Formula  Symmetry  Case  Method  Density of states within about 0.2 eV of the Fermi level [states/eV per atom]  Mean Fermi velocity [10⁵ m/s]
TaW2Mo  P2/m  +1.5% biaxial strain in the (001) plane  DFT (PBE)  0.397  7.368
CdHgAsF  R3m  -  DFT (PBE)  0.259  3.957